Crystal, Symmetry, System, Theory, Density of states within about 0.2 eV of the Fermi level [states/eV per atom]
2H-TaS2, P63/mmc, -, vdW-DF3-opt2, 0.795
Sn3HgSTe3, R3m, -, r²SCAN, 0.256
Ru2PtNiAl4, P4mm, on the lattice of Ru2CoNiAl4, HSE06, 0.234
Ni₄Ta₃, "I4/mmm, No. 139", -, BEEF-vdW, 0.525